DFT results

Within PBEsol (partly with r²SCAN force constants) + T-matrix and Boltzmann transport, the point defect P(i) in 4H-silicon carbide (space group P63mc) (polytype 4H, defect charge +3, excl. free-carrier scattering, directional avg.) (remark: the same calculation in r2SCAN missed its lab check on dopants that give free carriers; the defect's scattering is probably a little low; from a small supercell, whose images affect the defect strongly; the force constants are rough) is found to have a defect density required to reduce the lattice thermal conductivity by 10% at 300 K of 7.9e+18 cm⁻³ and a defect density required to reduce the lattice thermal conductivity by 50% at 300 K of 1.4e+20 cm⁻³.